First-principles data

Compound	Case	Method	Remark	Adsorption energy before reaction (negative if bound) [eV]	Reaction energy (from the separated reactants to the separated products) [eV]	Reaction energy (from the separated reactants to the adsorbed products, before desorption) [eV]	Desorption energy of the gaseous product [eV]
Si(110) with one H atom bonded to every first-layer Si atom	reaction Si-H* + SiMe3(NMe2) → Si-SiMe3* + HNMe2 (ligand exchange on a hydrogen-ended surface), A = 1.25 nm² per surface cell	ωB97M-V//r2SCAN+rVV10	not checked against measurements	-0.50	0.37	0.01	0.36
alpha-cristobalite SiO₂ (101) surface, single silanol coverage 4.9 /nm²	reaction O-MoCl4* + H2 → O-MoHCl3* + HCl (co-reactant's ligand exchange; following O-H* + MoCl5 → O-MoCl4* + HCl; the grafted Mo is bonded to one O of the surface), A = 1.63 nm² per surface cell	rev-vdW-DF2//r2SCAN+rVV10	not checked against measurements	-0.08	0.95	0.68	0.27